Simulation summary

r²SCAN gives an O atom (bonded to 2 In and 1 Zn; 3.20 Å from the defect) at an O vacancy (charge +2; the missing O was bonded to 2 In, 1 Ga and 1 Zn; nearest metals Zn at 2.5 Å, In at 2.5 Å, Ga at 2.7 Å, In at 2.8 Å and Zn at 3.1 Å) in glassy InGaZnO₄ (remark: not checked against measurements; a learned potential made the glass; without the cell's charged background, about 0.2 eV higher per unit of positive charge; with the core hole its sign may differ) an initial-state O 1s core-level binding energy shift relative to the O average in the defect-free film of -0.20 eV and an O 1s binding energy shift without final-state effects, relative to the same atom in the absence of the defect of 0.08 eV. r²SCAN gives an O atom (bonded to 3 Ga; 3.15 Å from the defect) at an O vacancy (charge 0; the missing O was bonded to 3 Ga; nearest metals Ga at 1.4 Å, Ga at 1.5 Å, Ga at 2.1 Å, Ga at 3.2 Å and Ga at 3.3 Å) in amorphous Ga-Zn oxide (Ga:Zn = 5:1) (remark: not checked against measurements; a learned potential made the glass; with the core hole its sign may differ) an initial-state O 1s core-level binding energy shift relative to the O average in the defect-free film of -0.46 eV and an O 1s binding energy shift without final-state effects, relative to the same atom in the absence of the defect of -0.08 eV. r²SCAN predicts that an O atom (bonded to 3 In; 3.45 Å from the defect) at an O vacancy holding two H (charge +2; as one H on metal and a hydroxyl; the missing O was bonded to 4 In; nearest metals In at 2.1 Å, In at 2.5 Å, In at 2.8 Å, In at 2.9 Å and In at 3.5 Å) in amorphous In2O3 (remark: not checked against measurements; a learned potential made the glass; without the cell's charged background, about 0.2 eV higher per unit of positive charge; with the core hole its sign may differ) has an initial-state O 1s core-level binding energy shift relative to the O average in the defect-free film of -0.04 eV and an O 1s binding energy shift without final-state effects, relative to the same atom in the absence of the defect of -0.04 eV. r²SCAN gives an O atom (bonded to 3 In and 1 Zn; 2.79 Å from the defect) at an O vacancy (charge 0; the missing O was bonded to 3 In and 1 Ga; nearest metals Ga at 1.6 Å, In at 1.8 Å, In at 2.4 Å, In at 2.7 Å and In at 3.4 Å) in amorphous In-Ga-Zn oxide (In:Ga:Zn = 3:1:1) (remark: not checked against measurements; a learned potential made the glass; with the core hole its sign may differ) an initial-state O 1s core-level binding energy shift relative to the O average in the defect-free film of 0.18 eV and an O 1s binding energy shift without final-state effects, relative to the same atom in the absence of the defect of -0.02 eV.